Simulation summary

We ran DFT-PBEsol on the Pt2Mo-type VNi₂(001) surface (7.5-Å-thick slab) and found that its DOS near E_F (about ±0.2 eV) is 1.415 states/eV per atom.

We ran RPBE on a (110)-oriented film of intermetallic CoFe (about 8 Å thick, with aluminum in place of the outermost iron) and found that its DOS near E_F (about ±0.2 eV) is 0.580 states/eV per atom, its near-E_F spin polarization is -8.90 % and its max. atomic spin moment m_s is 2.707 Bohr magnetons.